First-principles data

Sr$_3$SbSe$_4$ in I4/mmm, no. 139 by r2SCAN+rVV10 -> nearest-neighbour bond length d(Sb–Se) 2.97 Å, nearest-neighbour bond length d(Sr–Se) 3.06 Å
Cr3Ir2N in P4132 by r2SCAN -> nearest-neighbour bond length d(Cr–N) 2.07 Å, nearest-neighbour spacing d(Ir–Ir) 2.47 Å
Mg$_5$In in P-62m, no. 189 by r2SCAN -> nearest-neighbour bond length d(Mg–In) 3.15 Å, nearest-neighbour spacing d(Mg–Mg) 3.16 Å
ScMgRh4In2 in P4/mmm by r2SCAN -> nearest-neighbour bond length d(Mg–Rh) 2.74 Å, nearest-neighbour bond length d(Rh–In) 2.74 Å, nearest-neighbour bond length d(Sc–Rh) 2.76 Å
Cu$_3$Ag$_4$ in I4/mmm, no. 139 by r2SCAN -> nearest-neighbour spacing d(Cu–Cu) 2.46 Å, nearest-neighbour bond length d(Cu–Ag) 2.69 Å, nearest-neighbour spacing d(Ag–Ag) 2.87 Å
MgGa2O4 in P4122 by r2SCAN -> nearest-neighbour bond length d(Ga–O) 1.86 Å, nearest-neighbour bond length d(Mg–O) 2.04 Å
Tl$_3$PuF$_7$ in Cm, no. 8 by r2SCAN -> nearest-neighbour bond length d(Pu–F) 2.17 Å, nearest-neighbour bond length d(Tl–F) 2.53 Å
PdPtAuB in R3m by r2SCAN -> nearest-neighbour bond length d(Pt–B) 2.09 Å, nearest-neighbour bond length d(Pd–B) 2.22 Å, nearest-neighbour bond length d(Pd–Au) 2.82 Å
Bi$_4$Mn$_6$O$_{19}$ in I23, no. 197 by r2SCAN+U -> nearest-neighbour bond length d(Mn–O) 1.87 Å, nearest-neighbour bond length d(Bi–O) 2.44 Å
Pt$_3$In$_2$Ga$_2$ in C2/m, no. 12 by r2SCAN -> nearest-neighbour bond length d(Pt–Ga) 2.53 Å, nearest-neighbour bond length d(Pt–In) 2.70 Å
Cu$_3$Ga$_7$Se$_{12}$ in Cm, no. 8 by r2SCAN -> nearest-neighbour bond length d(Ga–Se) 2.31 Å, nearest-neighbour bond length d(Cu–Se) 2.35 Å
K2AgCuF6 in Fm-3m by r2SCAN -> nearest-neighbour bond length d(Cu–F) 1.92 Å, nearest-neighbour bond length d(Ag–F) 2.26 Å, nearest-neighbour bond length d(K–F) 2.96 Å